Computed values

With r2SCAN meta-GGA, we obtain for a H–O defect pair (H_{i}–O_{i}) in beta-Si3N4 (P63/m) (spin magnetic moments of 1 and 0 μB in charge states -2 and -3, respectively, metastable in charge state -2) (remark: one charge is never the lowest (negative U); the pair isn't bound at some charges; such values missed their lab check) a 0 K emission peak width (FWHM) for capture of a CBM electron by the -2 charge state of 0.81 eV.

With transition-state theory on optB88-vdW//r2SCAN+rVV10, we obtain for the reaction Ru(tmm)(CO)3 → Ru(tmm)(CO)2* + CO* (Ru(tmm)(CO)3 = tricarbonyl(trimethylenemethane)ruthenium) at a full inhibitor layer of trimethylamine (bound by NMe3 → C3H8N* + ½ H2; 3.2 per nm²) on clean ruthenium (0001) surface (lateral cell area 1.57 nm², under 10 Pa of gas) (remark: not checked against measurements; from a constrained structure, not a true saddle; other bonds change too; the inhibitors move aside, over an unknown barrier; the top may be a constrained point on the way into the layer; with estimated vibrations) a log10 of the net rate per site in s⁻¹ at 150 °C, ignoring competing reactions of -9.0, a log10 of the net rate per site in s⁻¹ at 250 °C, ignoring competing reactions of -7.5 and a log10 of the net rate per site in s⁻¹ at 350 °C, ignoring competing reactions of -6.4.